Computed values

optB88-vdW predicts that the neutral Ge vacancy (site 3 of 11) in Ge11 Si1 [P1] (supercell size: 24 atoms, chemical potential limit: Si-rich) has a formation energy of 2.45 eV.
PBEsol predicts that a neutral Li interstitial in antifluorite Mg₂Si (supercell size: 24 atoms, chemical potential limit: Si-rich) has a formation energy of -0.10 eV.
PBE gives a neutral Si-on-C antisite (site 1 of 3) in Si3C [P3m1] (36-atom cell, C-rich) a formation energy of -0.79 eV.
PBE+D4 predicts that neutral In on the S site (site 1 of 2) in In4 S2 Se1 Te1 [P3m1] (32-atom cell, chemical potentials of the pure elements) (remark: doubtful: it includes the strain energy of another functional's geometry) has a formation energy of 2.71 eV.
LAK predicts that neutral Mo on the Zr site in Mo1 S4 Zr1 [P6̄m2] (24-atom cell, chemical potentials of the pure elements) (remark: doubtful: it includes the strain energy of another functional's geometry) has a formation energy of 1.84 eV.
PET-OMat-S+D3(BJ) (machine-learned potential) gives a neutral Hf vacancy (next to 6 S) in Hf3S4Se2 [P-3m1] (36-atom cell, from the pure elements) a formation energy of 9.17 eV.
r²SCAN+rVV10 gives the neutral Hf vacancy (site 2 of 2) in Ge1 Hf2 O8 Sn1 [Cmm2] (24-atom cell, chemical potentials of the pure elements) (remark: doubtful: it includes the strain energy of another functional's geometry) a formation energy of 17.91 eV.
PBEsol predicts that a neutral O interstitial in theta-Al2O3 [C2/m] (30-atom cell, O-rich) has a formation energy of 2.03 eV.
PW91 predicts that a neutral native C interstitial in C2 Nb1 Ta1 [R3̄m] (28-atom cell, chemical potentials of the pure elements) (remark: doubtful: it includes the strain energy of another functional's geometry) has a formation energy of 5.58 eV.
PET-OMAD-S (machine-learned potential) predicts that a neutral B interstitial in N5 Nb3 Ta2 [P6̄m2] (40-atom cell, chemical potentials of the pure elements) has a formation energy of 3.87 eV.
PBE predicts that a neutral H interstitial in Cu3Ga [P63/mmc] (24-atom cell, Ga-rich) has a formation energy of 0.88 eV.
r2SCAN predicts that a neutral I vacancy in NaI [Fm-3m] (32-atom cell, Na-rich) has a formation energy of 0.82 eV.
PET-OMat-S (machine-learned potential) gives the neutral S vacancy (next to 1 Cd, 2 Mg and 1 Zn) in Cd2 Mg1 S3 Te1 Zn1 [Pm] (32-atom cell, chemical potentials of the pure elements) a formation energy of 3.34 eV.
r2SCAN gives a neutral native As interstitial in luzonite-type InGa₃As₄ (32-atom cell, chemical potentials of the pure elements) a formation energy of 3.25 eV.
SevenNet-0 (machine-learned potential) predicts that the neutral Ni vacancy in Cu1 Ni2 Zn1 [Fm3̄m] (32-atom cell, chemical potentials of the pure elements) has a formation energy of 0.57 eV.
optB88-vdW gives the neutral Ge vacancy (site 3 of 4) in Ge1 Si1 [Pm] (supercell size: 32 atoms, chemical potential limit: Ge-rich) (remark: doubtful: it includes the strain energy of another functional's geometry) a formation energy of 2.16 eV.